Calculated properties

r²SCAN run on TiN in Fm-3m, #225, I interstitial, lowest-energy site, I kicks out N and occupies its site, I coordinated by 6 Ti and 13 N, host N displaced off-lattice finished: vibrational energy ħω of I in the fixed host (lowest of three modes) = 27 meV, vibrational energy ħω of I in the fixed host (middle of three modes) = 30 meV, vibrational energy ħω of I in the fixed host (highest of three modes) = 31 meV